Crystal & System & Method & Remark & Average Born effective charge of Zn along the a axis [e] & ⟨Z*_bb⟩ of Zn [e] & Mean cc component of the Born effective charge tensor of Zn [e] & Average Born effective charge of O along the a axis [e] & ⟨Z*_bb⟩ of O [e] & Mean cc component of the Born effective charge tensor of O [e] \\
\hline
(Zn + Sb)-doped rutile TiO₂ (12-f.u. cell, Ti sites substituted with 2 Zn and 4 Sb) & lowest arrangement found, stress-free, space group Cmmm, the ideal rutile cell's axes a ≤ b & PBEsol on r²SCAN+rVV10 geometries & not checked against measurements & 2.73 & 2.73 & 2.55 & -2.46 & -2.46 & -2.77 \\